PBE run on MnCoF4 (Cmm2), neutral Mn vacancy, 24-atom cell (remark: doubtful: the moment doesn't fit the electron count, so bands are partly filled on this k-mesh) finished: computed maximum gap around the Fermi energy = 0.478 eV, computed HOMO-LUMO gap = 0.000 eV
r2SCAN run on Ga4Te3Se (P3m1, no. 156) finished: computed maximum gap around the Fermi energy = 0.493 eV, computed HOMO-LUMO gap = 0.493 eV
LDA run on CdCl2-type cobalt chloride, two-dimensional crystal, 2-layer slab finished: maximum site-projected spin moment = 2.451 Bohr magnetons
r2SCAN run on Al7Mo (Pm-3, no. 200), neutral H interstitial, supercell of 32 atoms finished: average DOS within approximately ±0.4 eV of the Fermi level = 0.256 states/eV per atom
PBEsol run on rock-salt lead telluride (001), film thickness 13.1 Å finished: electron affinity = 3.39 eV; vs experiment: PbTe (cubic, Fm-3m): electron affinity = 4.6 eV (298 K)
HSE06@PBE run on Ir2SbAsS2 (001) (P2_1, no. 4), film thickness 11.8 Å finished: ionization potential (IP) = 5.39 eV
PBE run on Ga2AlN3 (11-20) (P3m1, no. 156), film thickness 6.4 Å finished: mean nearest-neighbour (NN) spacing = 1.872 Å, film thickness (nucleus to nucleus) = 4.919 Å, smallest interatomic separation = 1.806 Å
PBE run on Cd2HgTe3 (I-4m2) finished: computed HOMO-LUMO gap = 0.189 eV